LAK on r2SCAN geometries gives a Zn atom (bonded to 4 O; 3.94 Å from the defect) at interstitial H (charge -1; as H on metal; nearest metals Ga at 1.6 Å, Zn at 1.8 Å, Ga at 2.8 Å, Ga at 2.9 Å and In at 3.1 Å) in amorphous In-Ga-Zn oxide (In:Ga:Zn = 1:4:1) (remark: such values missed their lab check; a learned potential made the glass; usually not the lowest form at this charge; includes a lasting rearrangement of the glass) a C_Q(⁶⁷Zn) of 27.3 MHz. LAK on r2SCAN geometries gives a Zn atom (bonded to 4 O; 3.68 Å from the defect) at an O vacancy (charge +2; the missing O was bonded to 1 In, 1 Ga and 2 Zn; nearest metals Zn at 1.9 Å, Zn at 2.2 Å, Ga at 2.4 Å, In at 2.6 Å and Zn at 3.1 Å) in a-In–Ga–Zn–O with cation ratio In:Ga:Zn = 5:1:6 (remark: such values missed their lab check; a learned potential made the glass) a C_Q(⁶⁷Zn) of 29.3 MHz.